HfAgGa₂ (P4/mmm, No. 123), +1.5% equibiaxial strain in (001) | SevenNet-0 (machine-learned potential) | energy relative to the unstrained cell: 2.230 meV/atom | mean in-plane stress, positive in tension: 1.299 GPa
MgGeN2 (P21/c), -2% biaxial strain in the (010) plane | PET-OMAD-S (machine-learned potential) | energy relative to the unstrained cell: 5.588 meV/atom | mean in-plane stress, positive in tension: -3.430 GPa
Ga2Al3P2As3 (Cm), +3.6% biaxial strain in the (001) plane | DFT-PBE | energy relative to the unstrained cell: 20.69 meV/atom | mean in-plane stress, positive in tension: 3.987 GPa
cubic K2ReBr6 (Fm-3m), +2% biaxial strain in the (111) plane, other dimensions held | MACE-MPA-0 (machine-learned potential) (remark: not the ground state) | energy relative to the unstrained cell: 1.949 meV/atom | mean in-plane stress, positive in tension: 0.440 GPa
H₂CdO₂ (P-3m1, No. 164), under biaxial strain of +1% in the (0001) plane, other dimensions fixed | PBE+D3(BJ) | energy relative to the unstrained cell: 0.850 meV/atom | mean in-plane stress, positive in tension: 1.575 GPa
Cu2InGaSe4 (I-42m), +2.25% uniaxial strain along [001], other dimensions held | AM05 | energy relative to the unstrained cell: 2.853 meV/atom | uniaxial stress, positive in tension: 1.708 GPa
ordered In₀.₂₅Ga₀.₇₅P (R3m, No. 160), +0.8% equibiaxial strain in (11-20) | PET-OMAD-S (machine-learned potential) | energy relative to the unstrained cell: 1.266 meV/atom | mean in-plane stress, positive in tension: 1.185 GPa
Ag4Cu5Sn2Sb (Cm), -4.5% biaxial strain in the (001) plane, other dimensions held | PET-MAD-S 1.6 (machine-learned potential) (remark: doubtful: it relaxed to a cell whose proportions differ from the given one's by over 8%) | energy relative to the unstrained cell: 49.47 meV/atom | mean in-plane stress, positive in tension: -12.04 GPa